Computed values

Q: What does r²SCAN give for monoclinic Y₈PdGa₂ (C2/m)?
A: The quadrupole coupling size (Ga) is 13.6 MHz and the highest NQR line (Ga) is 6.82 MHz.

Q: What does r²SCAN give for orthorhombic elemental rubidium (Rb) (Fddd)?
A: The formation energy is 0.1 eV per atom.

Q: What does r²SCAN give for monoclinic TlS₂IO₈ (C2/m)?
A: The electrons per atom (filled shells, I 5p) is 3.3, the band centre from the valence band top (filled shells, I 5p) is -3.12 eV, the electrons per atom (filled shells, O 2p) is 4.8 and the band centre from the valence band top (filled shells, O 2p) is -3.08 eV.

Task: estimate the r2SCAN+rVV10 shifted to the HSE06 gap result for rhombohedral Mn₃PtS₈ (R-3m).
Answer: refractive index at long wavelengths 3.66, electronic permittivity 13.4, refractive index at 589 nm 3.74, birefringence at long wavelengths 0.853, birefringence at 589 nm 1.021 and onset of direct absorption at 1 per μm 1.37 eV

Task: estimate the r2SCAN+rVV10 result for monoclinic C₆H₄Cl₂N₂NiO (P2/c).
Answer: electrons per atom (filled shells, N 2p) 3.2, band centre from the valence band top (filled shells, N 2p) -5.63 eV, electrons per atom (filled shells, H 1s) 0.7, band centre from the valence band top (filled shells, H 1s) -5.93 eV, electrons per atom (filled shells, Cl 3p) 5.6 and band centre from the valence band top (filled shells, Cl 3p) -2.08 eV

Task: estimate the r²SCAN result for tetragonal YPt₂GeSi (P4/nmm).
Answer: mean Bader basin volume (Y) 15.3 Å³, mean Bader basin volume (Pt) 23.5 Å³, mean Bader basin volume (Ge) 15.4 Å³ and mean Bader basin volume (Si) 11.1 Å³

Task: estimate the r²SCAN result for orthorhombic SrCa₂S₃ (Immm).
Answer: electron mass (along a) 0.43 m_e, electron mass (along b) 0.43 m_e and electron mass (along c) 0.44 m_e

Q: What does r2SCAN+rVV10 give for C6H4FeN3O4S (P-1)?
A: The hole mass (at 23° from [1−1−1]) is 1.6 m_e, the hole mass (at 3° from [01−1]) is 2.7 m_e and the hole mass (at 21° from [111]) is 5.2 m_e.